hydrogenated a-SiCN containing 39 atom % H (Si36N22C28H54 supercell), reaction Si-C + H2 → Si-H + H-C of one molecule with one Si-C bond, product configuration for a single 1.95 Å bond chosen for a low saddle-point energy, initial neighbours 2 N and 2 C for the attacked Si, 1 H and 3 Si for the leaving C, angles to the bond at the latter 85°, 108° and 122°; r2SCAN+rVV10 (remark: the glass is a bond-switching model); net atomic charge on the attacked Si (Bader): 2.93 e; net Bader charge on the departing C: -1.40 e; Bader charge on the attacking H atom of the molecule: -0.69 e; Bader charge q(H) of the transferred atom: 0.05 e